Simulation summary

Crystal & Space group & Case & Functional & Specific surface energy [J/m^2] \\
\hline
NaYbS2 & R-3m & (0001) surface & r2SCAN+rVV10 & 0.70 \\
Cu2VO5 & P21/c & (001) surface & r2SCAN+U+rVV10 & 0.68 \\